Calculated properties

r²SCAN+rVV10 gives SrCd2Sb2 (space group P-3m1, No. 164) a theoretical density of 6.11 g/cm^3, a formation energy ΔE_cp relative to the most competing phases of -60 meV atom⁻¹ and a cohesive energy (E_coh) of 2.68 eV per atom.
r2SCAN predicts that Ti6Ru2Os7Ge5 (space group R3m) has a theoretical density of 12.81 g/cm^3, a formation energy ΔE_cp relative to the most competing phases of 83 meV atom⁻¹, a cohesive energy (E_coh) of 6.34 eV per atom and a N(E_F) of 0.15 per eV per atom.
r2SCAN predicts that K2NaLaP2 (space group Ibam, No. 72) has a theoretical density of 2.56 g/cm^3, a formation energy ΔE_cp relative to the most competing phases of 63 meV atom⁻¹ and a cohesive energy (E_coh) of 3.07 eV per atom.
r²SCAN+rVV10 predicts that Ba(OH)Cl·2H2O (space group Amm2, No. 38) has a theoretical density of 2.85 g/cm^3, a formation energy ΔE_cp relative to the most competing phases of 42 meV atom⁻¹ and a cohesive energy (E_coh) of 3.96 eV per atom.
r2SCAN predicts that LiHf2AsS3 (space group P-1, No. 2) (no spin) has a theoretical density of 5.90 g/cm^3 and a cohesive energy (E_coh) of 5.25 eV per atom.
PBE gives Ca9Ag (space group Cmcm) a theoretical density of 1.99 g/cm^3, a formation energy ΔE_cp relative to the most competing phases of 22 meV atom⁻¹, a cohesive energy (E_coh) of 2.03 eV per atom and a N(E_F) of 1.25 per eV per atom.
r²SCAN+rVV10 predicts that Rb3Ca2Br7 (space group I4/mmm, No. 139) has a theoretical density of 3.36 g/cm^3, a formation energy ΔE_cp relative to the most competing phases of 35 meV atom⁻¹ and a cohesive energy (E_coh) of 3.59 eV per atom.
r2SCAN gives Sc2RhPtGe2 (space group Pnma) a theoretical density of 8.57 g/cm^3, a formation energy ΔE_cp relative to the most competing phases of 62 meV atom⁻¹, a cohesive energy (E_coh) of 5.53 eV per atom and a N(E_F) of 0.44 per eV per atom.
r2SCAN gives KAuTe (space group R32, No. 155) a theoretical density of 6.00 g/cm^3.
PBEsol predicts that KLaHf2S6 (space group C2/m) has a theoretical density of 4.14 g/cm^3.
r2SCAN predicts that CaY2H4 (space group P-3m1) has a theoretical density of 3.34 g/cm^3, a formation energy ΔE_cp relative to the most competing phases of 111 meV atom⁻¹, a cohesive energy (E_coh) of 3.38 eV per atom and a N(E_F) of 0.30 per eV per atom.
r2SCAN gives RbSrF3 (space group Pnma) a theoretical density of 4.06 g/cm^3 and a cohesive energy (E_coh) of 4.69 eV per atom.
r2SCAN predicts that NaMoF4 (space group P2/c, No. 13) has a theoretical density of 3.93 g/cm^3, a formation energy ΔE_cp relative to the most competing phases of 26 meV atom⁻¹ and a cohesive energy (E_coh) of 4.43 eV per atom.
r²SCAN+U gives Y2CuTiO6 (space group P21/c, No. 14) a theoretical density of 5.59 g/cm^3 and a formation energy ΔE_cp relative to the most competing phases of 37 meV atom⁻¹.
r2SCAN predicts that Cs3Fe4S6 (space group P-1) has a theoretical density of 3.72 g/cm^3, a formation energy ΔE_cp relative to the most competing phases of 13 meV atom⁻¹ and a cohesive energy (E_coh) of 3.95 eV per atom.
r²SCAN+rVV10 gives CsGeIO6 (space group P312, No. 149) a theoretical density of 4.78 g/cm^3, a formation energy ΔE_cp relative to the most competing phases of 38 meV atom⁻¹ and a cohesive energy (E_coh) of 3.81 eV per atom.
r2SCAN gives U3B2N3 (space group Cmmm, No. 65) a theoretical density of 12.64 g/cm^3, a formation energy ΔE_cp relative to the most competing phases of 12 meV atom⁻¹, a cohesive energy (E_coh) of 6.67 eV per atom and a N(E_F) of 0.56 per eV per atom.
r2SCAN gives RbNaSiF6 (space group P42/mmc, No. 131) a theoretical density of 3.14 g/cm^3, a formation energy ΔE_cp relative to the most competing phases of 40 meV atom⁻¹ and a cohesive energy (E_coh) of 4.65 eV per atom.
PBE gives LiCaP (space group P-62m, No. 189) a theoretical density of 2.22 g/cm^3 and a cohesive energy (E_coh) of 3.39 eV per atom.
r²SCAN+U predicts that MgF2 (space group Fd-3m, No. 227) has a theoretical density of 1.30 g/cm^3. Experiment gives MgF2 (P42/mnm) a density of 3.18 g/cm³ (Irtran-1).
PBE gives TlF (space group P4/nmm, No. 129) a theoretical density of 6.67 g/cm^3, a formation energy ΔE_cp relative to the most competing phases of -306 meV atom⁻¹ and a cohesive energy (E_coh) of 3.32 eV per atom. In experiments on TlF (Pbcm), the density is 8.23 g/cm³ (277 K) and the cohesive energy is 582 kJ/mol, or 3.02 eV per atom (heats of formation).
r2SCAN predicts that Sn (space group Cmce, No. 64) (no spin) has a theoretical density of 5.69 g/cm^3, a cohesive energy (E_coh) of 3.15 eV per atom and a N(E_F) of 0.05 per eV per atom. Measurements on Sn (A5, I41/amd) find a density of 7.3 g/cm³ (298 K). Measurements on Sn (I41/amd) find a cohesive energy of 303 kJ/mol, or 3.14 eV per atom (atomisation enthalpy).
r²SCAN+rVV10 predicts that Cs2ZnFe(CN)6 (space group Fm-3m, No. 225) has a theoretical density of 3.30 g/cm^3, a formation energy ΔE_cp relative to the most competing phases of 19 meV atom⁻¹ and a cohesive energy (E_coh) of 5.44 eV per atom.
r2SCAN predicts that MoFeGa4 (space group F222, No. 22) has a theoretical density of 8.16 g/cm^3, a formation energy ΔE_cp relative to the most competing phases of 114 meV atom⁻¹, a cohesive energy (E_coh) of 3.66 eV per atom and a N(E_F) of 0.25 per eV per atom.